wz-GaN with a cation-site Gd concentration of 16.7%, (0001) film at +3% biaxial strain, one quasi-random Ga40Gd8N48 cell, single domain by r2SCAN meta-GGA (remark: not checked against measurements) -> piezoelectric coefficient e$_{33}$ 1.65 C/m², piezoelectric coefficient e$_{31}$ -0.29 C/m², piezoelectric coefficient e$_{15}$ -0.13 C/m², e31,f piezoelectric coefficient of a substrate-clamped film -0.91 C/m²
dissociation of adsorbed CCHCH$_2$CCCH$_2$CH$_2$CHO into adsorbed CCHCH$_2$CCCH$_2$CH$_2$CO and H on Ru(0001) by harmonic transition-state theory on RPBE//rev-vdW-DF2 -> log10 k$_{fwd}$ (s⁻¹) at 200 °C 11.8, log10 k$_{fwd}$ (s⁻¹) at 300 °C 12.2, log10 k$_{fwd}$ (s⁻¹) at 400 °C 12.4, log10 of the reverse rate constant in s⁻¹ at 300 °C, per site at unit coverages 5.8